Calculated properties

At the rSCAN level, ordered BaZr₀.₅Ti₀.₅O₃ in No. 225 (remark: doubtful: it includes the strain energy of another functional's geometry) shows an energy relative to the P4/mmm phase of -12.06 meV/atom.
According to PBE, NaLaTi₂O₆ in No. 44 has an energy relative to the P4/mmm phase of 12.06 meV/atom.
According to r²SCAN, Sr₂HfSnO₆ in No. 87 (remark: doubtful: it includes the strain energy of another functional's geometry) has an energy relative to the P4/mmm phase of -31.93 meV/atom.
At the PBE level, PbBi in No. 187 (remark: doubtful) shows an energy relative to the P4/mmm phase of 6.03 meV/atom.
According to AM05, RuIr in Pm-3m (remark: doubtful: it includes the strain energy of another functional's geometry) has an energy relative to the P4/mmm phase of 693.6 meV/atom.
At the MACE-MPA-0 (machine-learned potential) level, NaBiS₂ in No. 166 shows an energy relative to the P4/mmm phase of -99.47 meV/atom.
According to LDA, NiPt in No. 221 (remark: doubtful: it includes the strain energy of another functional's geometry) has an energy relative to the P4/mmm phase of 68.47 meV/atom.
At the r²SCAN level, ordered PbZr₀.₅Ti₀.₅O₃ in No. 99 shows an energy relative to the P4/mmm phase of -49.50 meV/atom.